| Crystal | Symmetry | System | Functional | Remark | Result | experiment |
|---|---|---|---|---|---|---|
| LaAg$_2$Zn$_3$ | P6/mmm, hexagonal | - | r2SCAN meta-GGA | - | cell volume per atom 19.2 Å^3/atom | - |
| A15 Nb$_3$Si(111) | Pm$\bar{3}$n, cubic | - | DFT (PBEsol) | - | WF 3.81 eV | - |
| As$_2$TeSe$_2$(010) | P2$_1$/c, monoclinic | - | r2SCAN meta-GGA | on (010), C next to As, H to Se | activation barrier E$_a$ for dissociative adsorption of CH$_4$(g) calculated with the r2SCAN functional 2.707 eV; energy barrier for CH$_4$ dissociation from the molecularly adsorbed state (r²SCAN) 2.79 eV; energy of the CH$_4$ dissociation transition state with the r2SCAN functional 2.71 eV; r²SCAN co-adsorption energy of adjacent CH$_4$ fragments 1.58 eV | - |
| TlAgCdTe3 | Cm | (31-1) surface | r²SCAN+rVV10 | - | surface energy σ 0.36 J/m^2 | - |
| Sb$_2$Se$_2$S | Pnma, orthorhombic | - | perturbation theory for the dielectric response (r²SCAN) | - | high-frequency dielectric constant ε$_∞$ used in the polaron model 12.60 | - |
| CuZn$_2$GaTe$_4$ | I$\bar{4}$2m, tetragonal | - | r2SCAN meta-GGA | - | shear modulus 27 GPa; Young's modulus 68 GPa | - |
| Ho6Pd2In | Immm | - | r2SCAN meta-GGA | - | cell volume per atom 26.1 Å^3/atom | - |
| Zr3GaO | Cmcm | (130) surface | DFT-LDA | - | surface energy σ 1.77 J/m^2 | - |
| rhombohedral BiAlO$_3$ | - | - | HSE06 hybrid DFT | - | calculated smallest direct gap 4.22 eV; density ρ 8.49 g/cc; energy above the convex hull of competing phases 70 meV atom⁻¹ | density 8.201 g/cm³ (perovskite, from unit-cell volume) |
| Tl$_3$PbBi(100) | C2/m, monoclinic | - | r²SCAN+rVV10 | - | WF 3.71 eV | - |
| Cu$_4$ZrTe$_4$(111) | P$\bar{4}$3m, cubic | - | r²SCAN+rVV10 | - | surface energy σ 0.55 J/m^2 | - |
| IrO$_2$ (iridium(IV) oxide) | Pa$\bar{3}$, cubic | - | r2SCAN meta-GGA | - | B$_0$ 321 GPa | - |